rev-vdW-DF2 run on the reaction MoO2I2* + Al* → MoO2I* + AlI* on Mo(110) (remark: this method missed its lab check) finished: activation barrier from the separately adsorbed reactants = 0.72 eV
rev-vdW-DF2 run on the reaction RuF5* + AlH3* → AlH3F* + RuF4* on Ru(0001) (remark: this method missed its lab check) finished: activation barrier from the separately adsorbed reactants = 0.21 eV
r2SCAN+rVV10//rev-vdW-DF2 run on CCH2CH2CCCH2CHC* + O* → CCH2CH2CCCHCHC* + OH* on Ir(111) (remark: the same calculation in rev-vdW-DF2 missed its lab check; a much lower path may exist) finished: activation barrier from the separately adsorbed reactants = 1.64 eV
RPBE//rev-vdW-DF2 run on reaction Rh(acac)(cod)* + O* → Rh(acac)* + cyclo[CH(O)CH2CH2CHCHCH2CH2CH]* on Rh(111), acac: acetylacetonate, cod: 1,5-cyclooctadiene (remark: the path may rise further; only an estimate, as no saddle converged) finished: activation barrier from the separately adsorbed reactants = 2.66 eV
r2SCAN+rVV10//rev-vdW-DF2 run on the reaction ScCp3* + H* → ScCp2* + CpH* on Al/Sc-terminated Al3Sc(111) (remark: the same calculation in rev-vdW-DF2 missed its lab check; only an estimate, as no saddle converged) finished: activation barrier from the separately adsorbed reactants = 1.87 eV